Calculated properties

According to r2SCAN, Bi3PtO7 (space group C222_1, orthorhombic) (remark: has imaginary modes; without LO-TO splitting) has a maximum zone-center phonon frequency (no LO-TO splitting) of 665 1/cm.
At the r2SCAN level, CaAu2S2 (space group I41/amd) shows a wavenumber of the highest-lying longitudinal polar phonon of 378 1/cm.
At the r2SCAN + spin-orbit coupling level, conduction-band electrons in BaZnTe2O7 (space group Ama2, orthorhombic) shows a maximum PF/τ at 300 K of 12 ×10¹⁰ W/(m K² s), a maximum PF/τ at 600 K of 20 ×10¹⁰ W/(m K² s) and a maximum PF/τ at 900 K of 26 ×10¹⁰ W/(m K² s).
At the r2SCAN+rVV10 level, Ba12FeSi3S20 (space group Pm, monoclinic) shows a root-mean-square displacement of silicon atoms along a at 298 K of 0.089 Å, an rms vibrational amplitude of Si in the b direction at 298 K of 0.085 Å, a square root of the c-axis mean-square displacement (MSD) of Si at 298 K of 0.092 Å, a root-mean-square displacement of sulfur atoms along a at 298 K of 0.114 Å, an rms vibrational amplitude of S in the b direction at 298 K of 0.109 Å and a square root of the c-axis mean-square displacement (MSD) of S at 298 K of 0.112 Å.
According to r2SCAN + spin-orbit coupling, conduction-band electrons in NaCl-type YAs (remark: The undoped crystal's own electrons and holes change the coefficient by 10 μV/K or more up to 10²⁰ per cm³ at 300 K, up to 10²⁰ at 600 K and up to 10²¹ at 900 K, and the second set's often at heavier doping and lower temperature too. Those values hang on the overlap, and on giving electrons and holes the same relaxation time. r2SCAN can close a real gap. HSE06 gives these bands no gap) has a S at carrier concentration 1e+18 cm⁻³ and T = 600 K of -18 uV/K, a S at carrier concentration 1e+19 cm⁻³ and T = 600 K of -18 uV/K, a S at carrier concentration 1e+20 cm⁻³ and T = 600 K of -21 uV/K and a S at carrier concentration 1e+21 cm⁻³ and T = 600 K of -30 uV/K.
In the lab, Yb (Fm-3m) shows a band gap of 0 eV (a metal, no gap). According to r2SCAN, Yb (space group Fm-3m, cubic) has a calculated bandgap of 0.00 eV.
At the r2SCAN level, Y2Sc4S9 (space group P-3c1, trigonal) shows a centre of the most intense infrared absorption band of 258 1/cm, an IIR of the strongest band of 4598 km/mol, a sum of infrared (IR) band intensities of 12333 km/mol and a wavenumber of the highest-lying longitudinal polar phonon of 392 1/cm.
At the r2SCAN+rVV10 and PBEsol+U level, Ag2MnGeSe4 (space group Pmn21) shows an elastic stiffness C44 of 11.6 GPa, an elastic stiffness C55 of 10.6 GPa and an elastic stiffness C66 of 8.8 GPa.
According to r2SCAN, Fe5SiB2 (space group I4/mcm) has an average self-force constant of Fe of 194 N/m, an average self-force constant of Si of 229 N/m and an average self-force constant of B of 180 N/m.
At the r2SCAN level, GaP (space group P4_2/mnm, tetragonal) shows a square root of the c-axis mean-square displacement (MSD) of Ga at 298 K of 0.084 Å, an rms thermal displacement of Ga atoms normal to the c axis at 298 K of 0.091 Å, a square root of the c-axis mean-square displacement (MSD) of P at 298 K of 0.081 Å and an rms thermal displacement of P atoms normal to the c axis at 298 K of 0.085 Å.
At the r2SCAN level, Na2CN2 (space group C2/m) shows a formation energy from the elements of -0.58 eV/atom.
According to r2SCAN, CaPt3P (space group P4/nmm) has a vibrational contribution to the free energy at 50 K of 28 meV per atom, a vibrational contribution to the free energy at 100 K of 23 meV per atom, a vibrational contribution to the free energy at 200 K of -1 meV per atom, a vibrational contribution to the free energy at 298 K of -36 meV per atom, a vibrational contribution to the free energy at 600 K of -184 meV per atom and a vibrational contribution to the free energy at 1000 K of -441 meV per atom.
At the r2SCAN + spin-orbit coupling level, hole carriers in Ca3PbH2 (space group Cmcm, orthorhombic) (remark: The undoped crystal's own electrons and holes change the coefficient by 10 μV/K or more up to 10¹⁸ per cm³ at 300 K, up to 10¹⁹ at 600 K and up to 10²⁰ at 900 K, and the second set's often at heavier doping and lower temperature too. Those values, of which some even have their sign reversed, hang on the gap, and on giving electrons and holes the same relaxation time. r2SCAN usually makes a gap too narrow. HSE06 gives these bands a gap of 0.26 eV) shows a S at carrier concentration 1e+18 cm⁻³ and T = 900 K of -100 uV/K, a S at carrier concentration 1e+19 cm⁻³ and T = 900 K of -69 uV/K, a S at carrier concentration 1e+20 cm⁻³ and T = 900 K of 145 uV/K and a S at carrier concentration 1e+21 cm⁻³ and T = 900 K of 115 uV/K.
According to r2SCAN + spin-orbit coupling, holes in Cs2PdI2Cl4 (space group I4/mmm) (remark: The undoped crystal's own electrons and holes change the coefficient by 10 μV/K or more up to 10¹⁸ per cm³ at 600 K and up to 10¹⁹ at 900 K, and the second set's often at heavier doping and lower temperature too. Those values, of which some even have their sign reversed, hang on the gap, and on giving electrons and holes the same relaxation time. r2SCAN usually makes a gap too narrow. HSE06 gives these bands a gap of 1.30 eV) has a maximum PF/τ at 300 K of 7.5 ×10¹⁰ W/(m K² s), a maximum PF/τ at 600 K of 19 ×10¹⁰ W/(m K² s) and a maximum PF/τ at 900 K of 29 ×10¹⁰ W/(m K² s).
At the r2SCAN level, Y6MoO12 (space group R-3, rhombohedral) shows a wavenumber of the highest-lying longitudinal polar phonon of 695 1/cm.
In experiments on SbO2 (Pna21), the static permittivity is 10.1 (at about 2 MHz). According to r2SCAN, alpha-SbO2 has a static relative permittivity of 18.3.
According to r2SCAN + spin-orbit coupling, holes in LaYO2 (space group R-3m) (remark: The undoped crystal's own electrons and holes change the coefficient by 10 μV/K or more up to 10²⁰ per cm³ at 300 K, up to 10²¹ at 600 K and up to 10²¹ at 900 K, and the second set's often at heavier doping and lower temperature too. Those values, of which some even have their sign reversed, hang on the overlap, and on giving electrons and holes the same relaxation time. r2SCAN can close a real gap. HSE06 gives these bands no gap) has a S at carrier concentration 1e+18 cm⁻³ and T = 900 K of -16 uV/K, a S at carrier concentration 1e+19 cm⁻³ and T = 900 K of -15 uV/K, a S at carrier concentration 1e+20 cm⁻³ and T = 900 K of -8 uV/K and a S at carrier concentration 1e+21 cm⁻³ and T = 900 K of 42 uV/K.
According to r2SCAN, LiSrPO4 (space group P6_1, hexagonal) has a static relative permittivity of 7.7.
At the r2SCAN+rVV10 level, GaGeAsSe (space group P3m1, trigonal) shows a heat capacity per unit mass at constant volume and 298 K of 0.314 J/(g K).
According to r2SCAN + spin-orbit coupling, conduction-band electrons in Bi2O2S (space group I4/mmm, tetragonal) (remark: The undoped crystal's own electrons and holes change the coefficient by 10 μV/K or more up to 10¹⁸ per cm³ at 900 K, and the second set's often at heavier doping and lower temperature too. Those values hang on the gap, and on giving electrons and holes the same relaxation time. r2SCAN usually makes a gap too narrow. HSE06 gives these bands a gap of 1.27 eV) has a maximum PF/τ at 300 K of 4.0 ×10¹⁰ W/(m K² s), a maximum PF/τ at 600 K of 14 ×10¹⁰ W/(m K² s) and a maximum PF/τ at 900 K of 28 ×10¹⁰ W/(m K² s).
According to r2SCAN, LiMgPdSn-type TiFeCoAl has a heat capacity per unit mass at constant volume and 298 K of 0.451 J/(g K).
At the r2SCAN+U level, Y3Ga3Cr2O12 (space group Ia-3d, cubic) (T/K = 600) shows a percentage ratio of third-order to harmonic forces under classical thermal sampling of 20, a percentage contribution of four-phonon processes to the scattering of heat-carrying phonons of 6 and a percent of lattice heat conduction due to interband phonon tunneling of 22.
At the r2SCAN+U and HSE06 level, SrLaMnTaO6 (space group Pc, monoclinic) shows a high-frequency dielectric constant of 4.22, an ionic dielectric constant of 23.1, an optical index n of 2.05, a double refraction of 0.023, a R (below Eg) of 0.119 and an optical polarizability of 16.4 Å³ per formula unit.
At the r2SCAN level, ordered Ga0.75Al0.25P (space group I-42m, tetragonal) (remark: signs depend on the cell's orientation) shows a d14 of 1.4 pC/N and a d36 of 1.4 pC/N.